3C-SiC (F-43m) with Al on 6.25% of the C sites (3.0×10²¹ cm⁻³), periodic array of neutral dopants, at the undoped r2SCAN lattice, no spin-orbit coupling by HSE06 on r2SCAN geometries (remark: not checked against measurements; the valence band edge is ill-defined) → calculated center of gravity of the majority-spin in-gap impurity band relative to the valence-band maximum 0.95 eV, calculated lowest energy of the dopant-induced majority-spin band in the gap, referenced to the top of the valence band 0.51 eV, calculated upper limit of the majority-spin band of impurity gap states above the valence-band maximum (VBM) 1.42 eV, proportion of majority-spin in-gap impurity band states occupied by electrons 100 %, dopant (Al) contribution to the spin-majority defect band in the gap 20 %, contribution from the neighbours of Al to the impurity band in the band gap (majority spin) 31 %
Mo (#229), interstitial C atom, minimum-energy position, CN = 6 (C–Mo), via dissociation of CH4 into dissolved C and free H2 by r2SCAN+rVV10 on rescaled r2SCAN geometries (remark: the same calculation in r2SCAN missed its lab check on heats of solution) → solution energy E_sol excluding zero-point energy 2.68 eV, energy of dissolution (r2SCAN ZPVE included) 2.13 eV